First-principles data

At the r2SCAN level, the (110) surface of ZrTi2Ru3 (P4/mmm) (6.6 Å film) shows an average DOS within approximately ±0.2 eV of the Fermi level of 0.726 states/eV per atom.
According to LDA, the Cu2CdSiS4 (100) surface (I-42m) (slab thickness = 13.5 Å) has an E_vac − E_VBM of 5.79 eV.
According to LDA, the intermetallic Zn2InAl2 (100) surface (I4/mmm) (slab thickness = 5.9 Å) has a theoretical E_gap of 0.00 eV.
At the optB86b-vdW level, CaRhFeP2 (F222) shows an average DOS within approximately ±0.4 eV of the Fermi level of 0.534 states/eV per atom.
At the r²SCAN+D3(BJ) level, an As substitutional on S in ordered CdS0.25Se0.75 (Pmm2) (1 of 4 replaced) shows a substitution energy of 2.51 eV.
According to r2SCAN, a Mn substitutional on Ti (site 2 of 2) in La4Ti3O12 (lanthanum titanium oxide) (R-3) (1 of 6 replaced) (remark: doubtful: differences from other cells or methods may come from unequal k-meshes, smearings or other settings) has a largest atomic spin magnetic moment of 2.557 μB.
At the PBEsol+D3(BJ) level, the Ga2BN2P (100) surface (Imm2) (slab thickness = 4.8 Å) shows a theoretical minimum direct band gap of 0.705 eV.
According to HSEsol, intermetallic BaZn2Al2Ga3 (Cm) has a theoretical E_gap of 0.00 eV.
At the r2SCAN level, a neutral Pd vacancy (site 3 of 5) in ordered Zr0.25Ti0.75Pd3 (P4/mmm) (calculated in a cell of 32 atoms) shows an average DOS within approximately ±0.4 eV of the Fermi level of 0.771 states/eV per atom.
At the r2SCAN level, the (10-11) surface of Fe2CoNi2 (R-3m) (8.5 Å film) (remark: doubtful: the cells may differ in a second way, such as a distortion that only some of them made, so their differences needn't come from the stated change) shows a work function Φ of 4.56 eV.
At the PBEsol level, ordered Zr0.75Ti0.25O2 (Cmmm) shows a ΔE_f of -3.34 eV per atom.
According to PBEsol, the intermetallic CaMg4Au2 (001) surface (P42/mnm) (slab thickness = 11.1 Å) has a specific surface energy of 0.94 J/m².
At the GAM level, a Rh substitutional on Zr in cubic perovskite BZO (1 of 7 replaced) shows a total magnetic moment per cell of 0.999 μB and a largest atomic spin magnetic moment of 0.588 μB.
At the r²SCAN+D3(BJ) level, VPt2S4Te2 (C2/m) (remark: doubtful) shows an average DOS within approximately ±0.2 eV of the Fermi level of 0.293 states/eV per atom and a near-E_F spin polarization of 61.49 %.
At the r²SCAN+rVV10 level, a Co substitutional on Fe (site 3 of 3) in intermetallic Fe3PdNi4 (Pmma) (1 of 12 replaced) (remark: doubtful: it includes the strain energy of another functional's geometry) shows a substitution energy of 0.24 eV.
At the MACE-MPA-0 (machine-learned potential) level, V substituting for Ta in Ta3W5 (Im-3m) (1 in 12) shows a substitution energy of 0.29 eV.
According to r2SCAN, the (010) surface of PbCuF4 (C2/m) (11.5 Å film) has a largest atomic spin magnetic moment of 0.732 μB.
At the r2SCAN level, a Sn substitutional on Co in cobalt trichloride (C2/m) (1 of 8 replaced) (remark: doubtful: the cells may be in different spin or electronic states, so their differences needn't come from the stated change) shows a theoretical energy separation between the highest filled and lowest empty states of 0.130 eV.
According to HSE06, the intermetallic Ca5AuZn4 (110) surface (P4/mmm) (slab thickness = 10.2 Å) has a work function Φ of 3.00 eV.
According to r²SCAN+D3(BJ)-ATM, Nb2MoGa2 (P4/mbm) has an average DOS within approximately ±0.4 eV of the Fermi level of 0.399 states/eV per atom.
At the LDA level, Cd2ZnTe3 (cadmium zinc telluride) (C2) shows a theoretical largest spacing between adjacent energy levels near the Fermi level of 0.572 eV and a theoretical energy separation between the highest filled and lowest empty states of 0.572 eV.
At the r2SCAN level, a Sb substitutional on Mo (site 2 of 3) in TaMo3Se6Te2 (P3m1) (1 of 9 replaced) (remark: doubtful) shows a total magnetic moment per cell of 1.988 μB.
At the HSE06 level, Ga4Al2PSb4As (P1) shows a theoretical E_gap of 1.04 eV.
According to r2SCAN, a neutral Cr interstitial in MoCrC (P3m1) (27-atom cell) has an average DOS within approximately ±0.4 eV of the Fermi level of 0.712 states/eV per atom.